First-principles data

[rev-vdW-DF2] HCHO on N/Ti-terminated TiN(100): d_min(C–Ti), adsorbate C to surface Ti = 2.25 Å, d_min(O–Ti), adsorbate O to surface Ti = 1.83 Å, length of the C–H bond in the adsorbed state = 1.11 Å, length of the C–O bond in the adsorbed state = 1.43 Å
[rev-vdW-DF2] AlHMe2 adsorbed on bare C54-TiSi2(001), coverage 0.64 per nm², intact (remark: the thin slab distorts; the surface is metastable, as it has a lower form; at best metastable, as a reacted form is lower in r2SCAN+rVV10): d_min(C_ads-Ti_surf) = 2.26 Å